Computed values

formula	symmetry	system	method	lower of the electron and hole barriers from GaAs (HSE06, most stable facet) [eV]
CaLaNiTaO6(010)	Pc, #7	against: GaAs	band alignment (HSE06, as a correction to r2SCAN+U)	1.77